pyrite-type lead(IV) oxide, Zn$_\text{Pb}$, 25% Zn-doped | r2SCANh | computed energy gap between occupied and unoccupied states 0.000 eV | total spin magnetic moment of the cell 2.074 μ_B | maximum local spin moment 0.319 μ_B
Ga$_5$P$_2$AsSb$_2$ [Imm2, no. 44] | HSE06 | computed band gap 0.92 eV
FeCoNiAl [F-43m], neutral Co vacancy, 32-atom cell, from the pure elements | MACE-MPA-0 (machine-learned potential) | E$_f$ 1.17 eV
CaZnSn intermetallic [F-43m, no. 216], V$_\text{Sn}^{0}$, supercell size: 24 atoms, reference: pure elements | HSE06 (remark: doubtful: it includes the strain energy of another functional's geometry) | E$_f$ 2.84 eV
In$_5$P$_4$As(100) surface [I-4, no. 82], 9.3 Å thick film | r2SCAN | electron affinity χ 3.48 eV
CoCu2Al [C2/m] | r2SCAN | magnetization M 0.25 μ_B/atom
Ir$_2$Ni$_3$Cu$_3$Al$_8$ intermetallic [P4mm, no. 99], Ag$_\text{Cu}$ (next to 8 Al, 1 Cu and 5 Ir), site fraction 1/6 | r2SCAN | substitution energy E$_{sub}$ 0.85 eV
manganese chromium oxide MnCr$_2$O$_8$ [P-3, no. 147], 2D sheet, layer count 2 | rVV10 | computed band gap 1.13 eV
LiBaBO$_3$ [P2$_1$/c, no. 14], Mn$_\text{Li}$, site fraction 1/4 | PBE0-1/3 (remark: doubtful) | computed widest band gap in the vicinity of the Fermi level 2.971 eV
CaAuBi intermetallic [Cmc2$_1$, no. 36], Mg$_\text{Au}$, site fraction 1/8 | rev-vdW-DF2 (remark: doubtful: it includes the strain energy of another functional's geometry) | substitution energy E$_{sub}$ 0.76 eV
YRu$_2$CP [C2/c, no. 15], La$_\text{Y}$, site fraction 1/6 | HSE12s | electronic DOS in a window of about ±0.4 eV centered on the Fermi energy 0.275 states/eV per atom
LaBiO$_2$IBr [Imm2, no. 44] | evGW0@r2SCAN (remark: doubtful: the result may have an error that comes from the set-up or the analysis) | optical absorption threshold at 10 per micron 4.194 eV
RhPtNi$_2$ intermetallic [P4mm, no. 99] | PET-OMat-S (machine-learned potential) | Hill shear modulus 92.10 GPa | isotropic Young's modulus in the Voigt–Reuss–Hill (VRH) scheme 241.2 GPa | C11 345.1 GPa | C12 144.1 GPa | C13 174.6 GPa | C33 242.9 GPa
B8P6SbAs [Amm2] | HSE06 | mean atomic volume 12.5 Å³ per atom
Y$_8$GaSe$_4$S$_3$ [R-3m, no. 166] | PBEsol | incompressibility 86 GPa
UN2 [Fm-3m] | HSE06 | computed widest band gap in the vicinity of the Fermi level 1.479 eV | computed energy gap between occupied and unoccupied states 1.479 eV
TaSn2SSe5 [P3m1], neutral S-on-Se antisite (site 5 of 5), 36-atom cell | HISS | electronic DOS in a window of about ±0.4 eV centered on the Fermi energy 0.195 states/eV per atom
Sb$_6$Se$_2$Te$_7$ [Cm, no. 8], 2D sheet, 1 ML | LDA (remark: doubtful) | electron affinity χ 4.34 eV
ZrMoS2Te2 [Cm] | rVV10 (remark: without LO-TO splitting) | highest optical phonon frequency at Γ 329 cm-1
Li$_2$PtAl intermetallic [F-43m, no. 216], (110) slab, 12.7 Å thick film | PBEsol | E$_{surf}$ 1.18 J m⁻²
In$_2$Al$_3$P$_2$As$_3$ [Cm, no. 8], Te$_\text{P}$ (next to 4 Al), site fraction 1/6 | PBEsol | substitution energy E$_{sub}$ 1.05 eV
YHOSe [P2$_1$/m, no. 11] | PBEsol | incompressibility 66 GPa
Mg2RhAl4Ge2 [C2/m] | r2SCAN | electronic DOS in a window of about ±0.4 eV centered on the Fermi energy 0.192 states/eV per atom
Pt$_2$Sn$_3$ intermetallic [P6$_3$/mmc, no. 194] | r2SCAN+D3(BJ) | electronic DOS in a window of about ±0.4 eV centered on the Fermi energy 0.301 states/eV per atom
cinnabar-type mercuric telluride, Na$_\text{Hg}$, site fraction 1/12 | r2SCAN | computed widest band gap in the vicinity of the Fermi level 0.733 eV | computed energy gap between occupied and unoccupied states 0.000 eV [experiment: undoped HgTe (zincblende, F-43m): band gap = 0.0 eV (298 K, zero-gap, direct)]
Ba$_2$MgAsSb(100) surface [Cmc2$_1$, no. 36], 4.7 Å thick film | SG4 (remark: doubtful: it includes the strain energy of another functional's geometry) | E$_{surf}$ 0.55 J m⁻²
MoRbPO₅Cl [P4/nmm], (100) face, 6.5 Å thick layer | SOGGA | computed band gap 0.82 eV
barium tantalum oxide BaTa$_4$O$_6$ [P4/mmm, no. 123], K$_\text{Ba}$, site fraction 1/4 | r2SCAN | electronic DOS in a window of about ±0.4 eV centered on the Fermi energy 0.182 states/eV per atom
zirconium tin selenide ZrSn$_3$Se$_8$ [P2/m, no. 10] | r2SCAN+D3(BJ) | ΔH$_f$ -0.67 eV/atom
HfPt2Cu [I4/mmm], (100) surface, 4.0 Å film | r2SCAN+SOC (remark: doubtful: it includes the strain energy of another functional's geometry) | E$_{surf}$ 2.28 J m⁻²
barium strontium chromium fluoride BaSr$_2$CrF$_8$ [P-1, no. 2], Cu$_\text{i}^{0}$, 36-atom simulation cell | r2SCAN | total spin magnetic moment of the cell 11 μ_B | maximum local spin moment 3.248 μ_B
monoclinic arsenic(III) telluride, Mn$_\text{Te}$ (site 3 of 3), site fraction 1/18 | r2SCAN+rVV10 | average nearest-neighbor distance at the 3-coordinate dopant site 2.725 Å | change in cell volume per atom -2.613 %